Simulation summary

Formula  Symmetry  Case  Method  Average volume per atom [Å^3/atom]
AlP  P4_2/mnm  -  GGA-PBEsol  21.4
ZrTiTa2Mo6  Amm2  -  r²SCAN  16.6
MgSn2S3  Immm  -  GGA-PBEsol  21.9
TaNbBi2  Pmm2  -  HSE  22.5
NaIrTe2  P6_3/mmc  biaxially strained by -0.75% in the (0001) plane  r²SCAN  25.9
Ru2Ga3  I4/mmm  uniaxial strain ε = +1.5% along [100]  HSE  13.8
Sn2Ge4SiC  Fmm2  uniaxial strain ε = +1.6% along [001]  HSE  22.0
LiMgAuSe2  Pccm  -  GGA-PBEsol  21.6